DFT results

r2SCAN meta-GGA predicts that YTiFe₄ in F4̄3m has a reflectance (450 nm) of 56 %, a reflectance (550 nm) of 57 %, a reflectance (633 nm) of 66 % and a reflectance (650 nm) of 66 %.